First-principles data

r²SCAN+rVV10 gives Hf2O3Se (space group P2_1) a calculated density of 9.22 g/cm3 and an E_coh of 7.22 eV atom⁻¹.
r²SCAN+rVV10 predicts that Zn(OH)2·H2O (space group Pc) has a calculated density of 3.19 g/cm3, an E_hull (compound itself excluded from the hull) of 30 meV atom⁻¹ and an E_coh of 3.63 eV atom⁻¹.
r²SCAN+rVV10 predicts that ReS2Br8 (space group C2/m) has a calculated density of 4.54 g/cm3 and an E_coh of 2.49 eV atom⁻¹.
GGA-PBE predicts that LaScS3 (space group Pnma) has a calculated density of 4.29 g/cm3, an E_hull (compound itself excluded from the hull) of 32 meV atom⁻¹ and an E_coh of 5.57 eV atom⁻¹.
r²SCAN gives La4Ti3O12 (space group R-3) a calculated density of 6.32 g/cm3, an E_hull (compound itself excluded from the hull) of 9 meV atom⁻¹ and an E_coh of 7.01 eV atom⁻¹.
r²SCAN gives UHf2N2 (space group R-3m) a calculated density of 13.63 g/cm3, an E_hull (compound itself excluded from the hull) of 94 meV atom⁻¹, an E_coh of 6.99 eV atom⁻¹ and a Fermi-level density of states of 0.64 per eV per atom.
GGA-PBE gives KNpO3 (space group Pm-3m) a calculated density of 6.79 g/cm3, an E_hull (compound itself excluded from the hull) of -5 meV atom⁻¹, an E_coh of 5.76 eV atom⁻¹ and a Fermi-level density of states of 0.88 per eV per atom.
r²SCAN+U predicts that Li13Co6RuO20 (space group P2) has a calculated density of 4.45 g/cm3, an E_hull (compound itself excluded from the hull) of 16 meV atom⁻¹ and a Fermi-level density of states of 0.17 per eV per atom.
GGA-PBE gives BaCdTiS4 (space group I-4) a calculated density of 3.62 g/cm3, an E_hull (compound itself excluded from the hull) of 69 meV atom⁻¹ and an E_coh of 4.20 eV atom⁻¹.
GGA-PBE predicts that ScTaOs2 (space group Fm-3m) has a calculated density of 15.47 g/cm3, an E_coh of 7.79 eV atom⁻¹ and a Fermi-level density of states of 0.11 per eV per atom.
r²SCAN gives NiNb3S6 (space group P6_322) a calculated density of 5.04 g/cm3, an E_hull (compound itself excluded from the hull) of -11 meV atom⁻¹, an E_coh of 5.36 eV atom⁻¹ and a Fermi-level density of states of 0.37 per eV per atom. When NiNb3S6 (P6322) is measured, the density is 5.15 g/cm³ (X-ray).
r²SCAN gives Ti6PtAuN2 (space group Fm-3m) a calculated density of 8.55 g/cm3, an E_hull (compound itself excluded from the hull) of 2 meV atom⁻¹ and an E_coh of 5.92 eV atom⁻¹.
r²SCAN predicts that BaSr2V2O8 (space group R-3m) has a calculated density of 4.77 g/cm3, an E_hull (compound itself excluded from the hull) of 0 meV atom⁻¹ and an E_coh of 6.03 eV atom⁻¹.
r²SCAN+U gives TlNbF6 (space group R-3) (treated as non-magnetic) a calculated density of 4.43 g/cm3.
r²SCAN gives KPrPdO3 (space group C2/m) a calculated density of 5.86 g/cm3 and an E_hull (compound itself excluded from the hull) of -15 meV atom⁻¹.
r²SCAN predicts that YCoC2 (space group Amm2) has a calculated density of 5.98 g/cm3, an E_hull (compound itself excluded from the hull) of 5 meV atom⁻¹, an E_coh of 6.40 eV atom⁻¹ and a Fermi-level density of states of 0.35 per eV per atom.